{"compound": "Ta2S5", "space_group": "C2/c, monoclinic", "method": "r2SCAN", "hole mass (harmonic mean over directions) [m_e]": 0.443}
{"compound": "SrPdF6", "space_group": "Fm-3m, cubic", "method": "HSE12s", "volume [Å³ per atom]": 20}
{"compound": "HfZrAsN", "space_group": "R3m, rhombohedral", "method": "PET-OMAD-S (machine-learned potential)", "highest zone-centre vibration of the computed cell [cm⁻¹]": 478.7}
{"compound": "MoTa2V3C3", "space_group": "P3m1, trigonal", "method": "r2SCAN", "resistivity from phonons at 300 K (in the basal plane) [μΩ cm]": 29.88, "resistivity from phonons at 300 K (along c) [μΩ cm]": 21.81, "electron-phonon coupling constant λ": 0.362, "electrons' mean free path at 300 K [nm]": 7.794}
{"compound": "Sr2TiSnO6", "space_group": "I4/m, tetragonal", "method": "vdW-DF3-opt2", "volume [Å³ per atom]": 13}
{"compound": "Fe2Co3Pt", "space_group": "P4mm, tetragonal", "method": "EAM (force field)", "remark": "doubtful: it relaxed to a cell whose proportions differ from the given one's by over 8%", "shear modulus (Hill average) [GPa]": 74.66, "Young's modulus (Hill average) [GPa]": 201.2, "elastic constant C11 [GPa]": 261.6, "elastic constant C12 [GPa]": 205.1, "elastic constant C13 [GPa]": 194.8, "elastic constant C33 [GPa]": 262.7}
{"compound": "zirconium diphosphide (ZrP2)", "space_group": "P6/mmm, hexagonal", "system": "in the ZrGa2 lattice", "method": "PBEsol", "density of states within about 0.2 eV of the Fermi level [states/eV per atom]": 0.536, "mean Fermi velocity [10⁵ m/s]": 7.414}
{"compound": "PdZn7", "space_group": "Fm-3m, cubic", "method": "SG4", "formation energy [eV per atom]": -0.2}
{"compound": "NiCu2", "space_group": "C2/m, monoclinic", "system": "in the PtCu2 lattice", "method": "PBEsol", "remark": "without LO-TO splitting", "highest zone-center phonon frequency [cm⁻¹]": 199}
{"compound": "Zn5STe4", "space_group": "R3m", "method": "r²SCAN+D4", "hole mass (harmonic mean over directions) [m_e]": 0.256}
{"compound": "HfZrRu2Sn2", "space_group": "P-4m2", "method": "r2SCAN", "remark": "without LO-TO splitting", "highest zone-center phonon frequency [cm⁻¹]": 182}
{"compound": "Zr2Nb", "space_group": "Cmcm, orthorhombic", "method": "HSE06", "density of states within about 0.4 eV of the Fermi level [states/eV per atom]": 0.892}
{"compound": "BaCa2P2", "space_group": "P-3m1, trigonal", "system": "uniaxial strain ∥ [11-20]: +1.5%", "method": "SCAN", "volume [Å³ per atom]": 31}
{"compound": "CdZn2STe2", "space_group": "C222, orthorhombic", "method": "HSE06", "calculated band gap [eV]": 0.7}
{"compound": "ordered Ge0.25Si0.75", "space_group": "I-42d, tetragonal", "system": "uniaxial strain ∥ [100]: +1.5%", "method": "PBEsol", "energy relative to the unstrained cell [meV/atom]": 1.679, "uniaxial stress, positive in tension [GPa]": 1.758}
{"compound": "In4PAs2Sb", "space_group": "I-4, tetragonal", "method": "r²SCAN+rVV10", "formation energy [eV per atom]": -0.3}
{"compound": "Ga2Te5", "space_group": "I4/m", "system": "+1.2% uniaxial strain along [001]", "method": "AM05", "volume [Å³ per atom]": 32}
{"compound": "BaGa2Si2", "space_group": "P-3m1, trigonal", "method": "r2SCAN", "formation energy [eV per atom]": -0.3}
{"compound": "alpha-SnS", "space_group": "Pnma", "system": "+1% biaxial strain in the (100) plane", "method": "LDA", "remark": "doubtful: the result may owe much to the strain of another method's geometry", "calculated smallest direct gap [eV]": 1.151, "observed": "unstrained SnS (orthorhombic, Pnma): smallest direct gap 1.3 eV (approximate)"}
{"compound": "Pd3PtGe4", "space_group": "Pm", "method": "PET-MAD-S 1.6 (machine-learned potential)", "shear modulus (Hill average) [GPa]": 50.69, "Young's modulus (Hill average) [GPa]": 133.7, "highest zone-centre vibration of the computed cell [cm⁻¹]": 229.5, "energy of mixing from PtGe and PdGe in the Pnma structure [meV/atom]": -10.20, "Poisson's ratio (Hill average)": 0.319, "longitudinal speed of sound in a polycrystal [km/s]": 4.308}
{"compound": "SrLaCu4Si4", "space_group": "Cmmm", "method": "PBEsol", "mean distance from La to its 16 nearest neighbours [Å]": 3.183}
{"compound": "Co8N", "space_group": "Fm-3m, cubic", "method": "r2SCAN", "net magnetic moment [μB per atom]": 1.5}
{"compound": "ZnInGaSnN4", "space_group": "Pm", "method": "optB86b-vdW", "calculated band gap [eV]": 0.0}
{"compound": "Ba2SeF2", "space_group": "I4/mmm", "method": "r2SCAN", "lattice constant a [Å]": 4.206, "lattice constant c [Å]": 13.78, "density [g/cm³]": 5.335, "mean distance to the nearest neighbour [Å]": 2.804}